transition-state theory on optB88-vdW//r²SCAN+rVV10 (no better than guessing on published processes) run on bare Cu(111) against SiOCH (modelled by methylated amorphous SiO2 with 2.8 Si-CH3 and 1.4 OH per nm²), initial uptake of RuO4 after the inhibitor hexanethiol (100 Pa; a layer with a one-molecule gap in each cell wherever it stays), precursor pressure at the surface 10 Pa (remark: r2SCAN+rVV10 missed its lab check on sticking probabilities; first steps on ideal surfaces, not a film's selectivity; one patch of a glass that a learned potential made; the slab may have a lower form; this approach missed its lab check on selectivity; uptake on Cu(111) is rough; uptake on SiOCH may be too low) finished: log10 uptake rate on Cu(111) minus log10 uptake rate on SiOCH at 150 °C = 12.0, log10 uptake rate on Cu(111) minus log10 uptake rate on SiOCH at 250 °C = 10.5